Calculated properties

At the r2SCAN meta-GGA level, an O vacancy holding one H in amorphous InGaZnO4 (cooled at 3 K/ps) (charge 0, with H bonded to In at 1.81 Å, Zn at 1.81 Å, and 2.63 Å from the nearest O) (remark: a learned potential made the glass) shows a QTAIM charge of H of -0.41 e. At the r2SCAN meta-GGA level, one H atom captured by the Ta monovacancy in tantalum nitride [No. 187] (H next to 2 Ta and 4 N) shows a QTAIM atomic charge q(H) of -0.37 e and a QTAIM atomic basin volume of H of 4.6 Å³.